Calculated properties

DFT (PBEsol) predicts that a Ba2HgAsBi(100) slab (space group Cmc21) (film 9.6 angstroms in thickness) has a theoretical smallest direct gap of 0.202 eV. DFT (r2SCAN) gives an intermetallic SrAl(10-10) slab (space group P63/mmc) (film 11.6 angstroms in thickness) a density of states within about 0.2 eV of the Fermi level of 0.752 states/eV per atom. SevenNet-0 (machine-learned potential) predicts that intermetallic IrRhNi2 (space group I-4m2) has a formation energy of 0.01 eV per atom. DFT (PBEsol) gives a Ni3Sn-type La3Al(0001) slab (space group P63/mmc) (film 10.7 angstroms in thickness) a work function of 3.25 eV. DFT (PBEsol) gives intermetallic PdAu2In (space group I-4m2) a lowest optical phonon at the zone centre (negative if imaginary) of 84.16 cm⁻¹. hybrid DFT (HSE06) predicts that a neutral B vacancy in LiSr4B3N6 (space group Im-3m) (28-atom cell) has a theoretical gap between filled and empty levels of 1.436 eV, a net spin moment of the cell of 1 μB and a largest spin moment on one atom of 0.233 μB. PET-MAD-S 1.6 (machine-learned potential) predicts that intermetallic CaIrGa4 (space group Pmma) has a bulk modulus of 79 GPa. DFT (r2SCAN) predicts that Hg substituting for In (site 1 of 7) in Ti5In11 (space group P4mm) (1 in 22) has a density of states within about 0.4 eV of the Fermi level of 0.519 states/eV per atom. MS0 gives zirconium titanium molybdenum nitride (Zr2Ti4MoN7) (space group C2/m) a density of states within about 0.4 eV of the Fermi level of 0.413 states/eV per atom. HISS predicts that NdH2O2Cl (space group P21/m) has a theoretical widest gap near the Fermi level of 6.735 eV, a theoretical gap between filled and empty levels of 6.735 eV and a largest spin moment on one atom of 2.904 μB. r²SCAN+D3(BJ)-ATM predicts that a V(Ir)^{×} center (site 2 of 3) in intermetallic La4Ir3Cu (space group Pmm2) (supercell of 32 atoms) has a density of states within about 0.4 eV of the Fermi level of 0.617 states/eV per atom. r²SCAN+D3(BJ) predicts that a neutral F vacancy in AsOF (space group Pna21) (24-atom cell) has a theoretical widest gap near the Fermi level of 1.637 eV and a theoretical gap between filled and empty levels of 1.631 eV. OFR2 gives Hf2ZrFe6Al3 (space group Immm) (remark: doubtful: it includes the strain energy of another functional's geometry) a formation energy of -0.33 eV per atom. PET-OMAD-S (machine-learned potential) gives a Mg(Ti) center in Ti2AlC MAX phase (sublattice concentration 1/16) a substitution energy of 2.36 eV. DFT (r2SCAN) gives MgLaAu2Zn2 (space group P-3m1) a theoretical band gap of 0.00 eV. hybrid DFT (HSE06) gives a Ta(Cu) center in stannite Cu2ZnGeSe4 (sublattice concentration 1/8) a theoretical gap between filled and empty levels of 0.000 eV. sX-LDA predicts that intermetallic Sr2AgGa3Al4 (space group P-4m2) (remark: doubtful) has a density of states within about 0.4 eV of the Fermi level of 0.238 states/eV per atom. DFT (PBEsol) predicts that the (100) surface of FrGaS2 (space group C2/c) (10.3 Å film) has an ionization energy of 5.04 eV. hybrid DFT (HSE06) gives a V(Ga)^{×} center (next to 7 Ga, 6 Ni and 1 Sc) in intermetallic ScNi5Ga7 (space group C2) (supercell of 26 atoms) (remark: doubtful: the average over energy may be far from the value at the Fermi level itself, and can even change the other way) a density of states within about 0.4 eV of the Fermi level of 0.319 states/eV per atom. DFT (PBEsol) gives In3AlSb2As2 (space group Amm2) a volume of 30.0 Å³ per atom. DFT (PBEsol) predicts that the (11-20) surface of V2NAs (space group P63/mmc) (7.6 Å film) has a surface energy of 1.85 J/m². r²SCAN+D3(BJ) predicts that a Ge(Al) center in indium gallium aluminum nitride (InGa3Al2N6) (space group C222) (sublattice concentration 1/4) has a theoretical widest gap near the Fermi level of 1.911 eV and a theoretical gap between filled and empty levels of 0.000 eV. DFT (PBEsol) predicts that an YAsO(100) slab (space group Imm2) (film 3.9 angstroms in thickness) has a surface energy of 0.76 J/m². r²SCAN+D3(BJ) gives P substituting for Se (site 2 of 4) in TaPt3Se8 (space group P-3m1) (1 in 24) a density of states within about 0.4 eV of the Fermi level of 0.278 states/eV per atom. hybrid DFT (HSE06) gives 2H-YCuO2 (space group P63/mmc) a theoretical band gap of 3.96 eV. In experiments on YCuO2 (phase not stated), the optical gap is 3.5 eV. DFT (r2SCAN) gives a V(Th)^{×} center (next to 1 N and 3 O) in Th2NAsO (space group P3m1) (vs. pure elements, 30 atoms/cell) a formation energy of 8.27 eV. hybrid DFT (HSE06) gives strontium titanium aluminum oxide (Sr3Ti2AlO9) (space group P-3m1) a density of states within about 0.4 eV of the Fermi level of 0.306 states/eV per atom. DFT-LDA predicts that K substituting for Rb (4-fold site) in Rb2PdO2 (space group Cmc21) (1 in 12) (remark: doubtful: it includes the strain energy of another functional's geometry) has a substitution energy of -0.15 eV. DFT (r2SCAN) predicts that a Cd2OS(110) slab (space group Cmc21) (film 10.5 angstroms in thickness) (remark: doubtful: the cells may differ in a second way, such as a distortion that only some of them made, so their differences needn't come from the stated change) has a theoretical smallest direct gap of 1.064 eV. hybrid DFT (HSE06) predicts that an intermetallic HfRuPdGa(100) slab (space group I-4m2) (film 4.2 angstroms in thickness) has a work function of 4.06 eV. optB88-vdW predicts that Nb5WC2N4 (space group P3m1) has a density of states within about 0.4 eV of the Fermi level of 0.297 states/eV per atom. DFT (PBEsol) gives the (100) surface of InAl5As6 (space group C2) (6.1 Å film) an electron affinity of 4.94 eV.